PW91 run on rhombohedral AgAu₄La₂Pb in R3̄m finished: N(E) within ~0.2 eV of EF = 0.401 states/eV per atom
GGA-PBEsol run on orthorhombic HfTi₃ in Imm2, -2.4% uniaxial strain along [100] finished: N(E) within ~0.2 eV of EF = 1.062 states/eV per atom, average Fermi velocity = 2.622 10⁵ m/s, energy relative to the unstrained structure = 3.987 meV/atom, axial stress under uniaxial loading (tensile positive) = -3.273 GPa
GGA-PBE run on trigonal Ge₂SiSn in P3m1, at 3 GPa finished: N(E) within ~0.2 eV of EF = 0.086 states/eV per atom
DFT-LDA run on monoclinic Ge₄Ni₂PdTi in Pm finished: N(E) within ~0.2 eV of EF = 0.641 states/eV per atom